Calculated properties

α-quartz SiO2 [P3221], vanadium (V, which isn't a vacancy) on Si's site, charge 0, spin 1/2, about C2 symmetry, nucleus: V with 4 O at 1.76 to 1.77 Å, part of the defect and with the most spin by PBEsol on HSE06 geometries (remark: not checked against measurements) => vanadium-51 quadrupolar coupling C$_{Q}$ 6.75 MHz
diamond cubic Si [Fd-3m], interstitial vanadium (V, which isn't a vacancy), charge +2, spin 3/2, about Td symmetry, nucleus: V with 10 Si at 2.47 to 2.76 Å, part of the defect and with the most spin by DD-PBE0 on HSE06 geometries (remark: not checked against measurements) => vanadium-51 quadrupolar coupling C$_{Q}$ 0.00 MHz